amorphous Ga-Zn oxide (Ga:Zn = 5:1), Ga atom (bonded to 5 O; 3.72 Å from the defect) at interstitial H (charge -1; as H on metal; nearest metals Ga at 1.7 Å, Ga at 1.9 Å, Ga at 2.7 Å, Ga at 3.3 Å and Ga at 3.4 Å) by r²SCAN (remark: such values missed their lab check; a learned potential made the glass; usually not the lowest form at this charge) -> ⁷¹Ga quadrupole coupling constant (C_Q) -10.4 MHz, η (EFG) 0.79